Computed values

Ti3Te5 [P-1], neutral Ti-site vacancy (VTi) (site 4 of 4), 32-atom supercell
functional: DFT-r2SCAN
mean outward relaxation of the nearest neighbours around the defect: -0.018 angstrom
largest host-atom relaxation distance: 0.102 angstrom

Y6Ge2SbSe3 [P-1], neutral Sb-on-Se antisite (SbSe) (site 1 of 2), 36-atom supercell
functional: DFT-r2SCAN
mean outward relaxation of the nearest neighbours around the defect: 0.040 angstrom
largest host-atom relaxation distance: 0.055 angstrom

ZrNb2MoS8 [P3m1], neutral S vacancy (site 6 of 8), 36-atom cell
functional: r2SCAN+rVV10
mean outward relaxation of the nearest neighbours around the defect: 0.350 angstrom
largest host-atom relaxation distance: 1.396 angstrom

Pd12AuIn3 [P4/mmm], neutral In vacancy (site 1 of 2), 32-atom cell
functional: DFT-r2SCAN
mean outward relaxation of the nearest neighbours around the defect: -0.041 angstrom
largest host-atom relaxation distance: 0.076 angstrom

Ni9InSn2 [P4/mmm], neutral Ni-site vacancy (VNi) (site 3 of 4), 48-atom supercell
functional: DFT-r2SCAN
mean outward relaxation of the nearest neighbours around the defect: -0.008 angstrom
largest host-atom relaxation distance: 0.080 angstrom

Sc4Ga2CN [P-3m1], neutral N-on-Sc antisite (NSc) (next to 3 C), 32-atom supercell
functional: DFT-r2SCAN
mean outward relaxation of the nearest neighbours around the defect: -0.237 angstrom
largest host-atom relaxation distance: 0.278 angstrom

TiSnPt2Se8 [P3m1], neutral Sn-on-Pt antisite (site 1 of 2), 36-atom cell
functional: r2SCAN+D3(BJ)
mean outward relaxation of the nearest neighbours around the defect: 0.164 angstrom
largest host-atom relaxation distance: 0.183 angstrom

ScAu4Zn3 [P4/mmm], neutral Sc vacancy, 32-atom cell
functional: DFT-r2SCAN
mean outward relaxation of the nearest neighbours around the defect: -0.091 angstrom
largest host-atom relaxation distance: 0.148 angstrom

Nb2MoGa2 [P4/mbm], neutral Nb-on-Ga antisite (NbGa), 30-atom supercell
functional: DFT-r2SCAN
mean outward relaxation of the nearest neighbours around the defect: 0.070 angstrom
largest host-atom relaxation distance: 0.193 angstrom

Rb2LiCoCl6 [P-3m1], neutral Cl-site vacancy (VCl), 30-atom supercell
functional: DFT-r2SCAN
mean outward relaxation of the nearest neighbours around the defect: 0.200 angstrom
largest host-atom relaxation distance: 0.255 angstrom

ScCoP [Pnma], neutral Co vacancy, 24-atom cell
functional: DFT-r2SCAN
mean outward relaxation of the nearest neighbours around the defect: 0.035 angstrom
largest host-atom relaxation distance: 0.132 angstrom

MgZrAuAg [F-43m], neutral Zr-site vacancy (VZr), 32-atom supercell
functional: DFT-r2SCAN
mean outward relaxation of the nearest neighbours around the defect: -0.373 angstrom
largest host-atom relaxation distance: 0.883 angstrom